Simulation summary

With optB86b-vdW, we obtain for In4TeSeS2 (P3m1) a formation energy of -0.47 eV per atom.
Calculations on YLuTa2O8 (P2) with MACE-MPA-0 (machine-learned potential) yield a formation energy of -3.45 eV per atom.
Calculations on CoSi (Fm-3m) with revPBE yield a formation energy of 0.15 eV per atom. In experiments on CoSi (FeSi type, P213), the formation enthalpy is -24 kcal/mol.
With PET-OMat-S (machine-learned potential), we obtain for SrNi2Ge2 (I4/mmm) a formation energy of -0.51 eV per atom.
Calculations on Cd6SSe2Te3 (C2) with GGA-PBE yield a formation energy of -0.36 eV per atom.
Calculations on ScNbN2Br2 (P-6m2) with GGA-PBEsol yield a formation energy of -0.90 eV per atom.
With LDA, we obtain for Ta4Co7Ag (C2/m) (remark: doubtful: it includes the strain energy of another functional's geometry) a formation energy of -0.12 eV per atom.
With GGA-PBEsol, we obtain for Al5PAs2Sb2 (R3m) a formation energy of -0.28 eV per atom.
Calculations on CuZnInSb2 (Pmmm) with GGA-PBEsol (remark: doubtful: it includes the strain energy of another functional's geometry) yield a formation energy of 0.19 eV per atom.
With GGA-PBEsol, we obtain for KLaZr2O6 (Amm2) a formation energy of -3.26 eV per atom.
Calculations on ordered PtGe0.25Si0.75 (P21/m) with GGA-PBEsol yield a formation energy of -0.68 eV per atom.
Calculations on Ir4Mn3Al (Im-3m) with MACE-MPA-0 (machine-learned potential) yield a formation energy of -0.40 eV per atom.